We ran OFR2 on Ag2HgSSnTe3 [Cm] (ε_biax = +1.6% in the (010) plane) and found that its volume is 30.9 Å³ per atom.
When ordered Ge0.75Si0.25C [Pm] is calculated with GFN1-xTB (tight binding) (remark: doubtful: it relaxed to a cell whose proportions differ from the given one's by over 8%), the volume is 12.7 Å³ per atom.
We ran GGA-PBEsol on RbTlSc2S4 [P-6m2] and found that its volume is 22.8 Å³ per atom.
We ran SevenNet-l3i5 (machine-learned potential) on Br4HgPbTl2 [C2/m] (ε_biax = -1.5% in the (100) plane) (remark: doubtful: it relaxed to a cell whose proportions differ from the given one's by over 8%) and found that its volume is 38.0 Å³ per atom.
When W2Re2S5Te3 [P3m1] (-1% biaxial strain in the (0001) plane) is calculated with rev-vdW-DF2, the volume is 19.7 Å³ per atom.
When AlC2Hf4Ru [P-6m2] is calculated with r²SCAN (remark: doubtful), the volume is 15.8 Å³ per atom.
We ran r²SCAN on ordered Ti2MnRh2AuAl1.5Ga0.5 [Fmm2] (uniaxial strain ∥ [010]: -3%) and found that its volume is 14.0 Å³ per atom.
When Y2InC [P63/mmc] is calculated with SevenNet-l3i5 (machine-learned potential), the volume is 22.6 Å³ per atom.
When Mo2Se8VZr [Pmm2] is calculated with HSE06+D3(BJ), the volume is 19.8 Å³ per atom.
When BiCa2Sb3Sn4 [Pm] is calculated with GGA-PBEsol, the volume is 27.2 Å³ per atom.
We ran LDA on epsilon-iron monosilicide (pressurized to 4 GPa) and found that its volume is 10.3 Å³ per atom.
We ran GGA-PBEsol on Ag3Al2Y [Cmmm] and found that its volume is 18.5 Å³ per atom.